amorphous MoO3 with an OH density of 4.1 nm⁻², as a model of native Mo oxide, (cyclopentadienyl)tris(dimethylamido)hafnium adsorbed, 1.46 nm² cell | r2SCAN+rVV10 (remark: an electron probably moves on adsorption; one patch of a glass that a learned potential made) | d(Hf_ads–O_surf), shortest: 2.00 Å | d(N_ads–Mo_surf), shortest: 2.37 Å | maximum relative elongation of the molecule's Hf–N bonds on adsorption: 10 % | net molecular charge in the adsorbed state (Bader partitioning): 0.94 e
amorphous HfO2 with 6.7×10¹⁴ OH/cm², HfI4 adsorbed on a full inhibitor layer of trimethoxy(propyl)silane (bound by Si(nPr)(OMe)3 + H* → SiC5H13O2* + CH4O; 2.5 per nm²), less one molecule per cell,, 1.19 nm² cell | r2SCAN+rVV10 (remark: one patch of a glass that a learned potential made) | d(Hf_ads–O_surf), shortest: 2.05 Å | height of the precursor Hf atom above the topmost heavy atom of the undisturbed layer: -1.0 Å | net molecular charge in the adsorbed state (Bader partitioning): -0.04 e
a-WO3 surface (4.1 OH nm⁻²) representing the native oxide of tungsten, tetrakis(ethylmethylamido)hafnium adsorbed, 1.46 nm² cell | r2SCAN+rVV10 (remark: one patch of a glass that a learned potential made) | d(Hf_ads–O_surf), shortest: 2.20 Å | d(N_ads–W_surf), shortest: 2.16 Å | maximum relative elongation of the molecule's Hf–N bonds on adsorption: 14 % | net molecular charge in the adsorbed state (Bader partitioning): 0.36 e
amorphous SiO2 with 4.1×10¹⁴ OH/cm², tetraisopropoxohafnium adsorbed on a full inhibitor layer of acetic acid (bound by AcOH + OH* → C2H3O2* + H2O; 3.4 per nm²), less one molecule per cell,, 1.45 nm² cell | r2SCAN+rVV10 (remark: one patch of a glass that a learned potential made; the slab has a lower form) | d(Hf_ads–O_surf), shortest: 2.36 Å | minimum Hf(molecule)–O(inhibitor) distance: 2.33 Å | d(O_ads–Si_surf), shortest: 1.79 Å | height of the precursor Hf atom above the topmost heavy atom of the undisturbed layer: -0.7 Å | net molecular charge in the adsorbed state (Bader partitioning): -0.01 e